## amorphous InGaZnO4 of low density (5.53 g/cm³), Ga atom (bonded to 4 O; 2.92 Å from the defect) at interstitial H (charge +1; as a hydroxyl; nearest metals Zn at 2.4 Å, In at 2.6 Å, In at 2.7 Å, Ga at 2.9 Å and In at 3.4 Å)
HSE06 on r²SCAN geometries results
remark: such values missed their lab check; a learned potential made the glass; includes a lasting rearrangement of the glass
nuclear quadrupole coupling constant C_Q of ⁷¹Ga: -12.9 MHz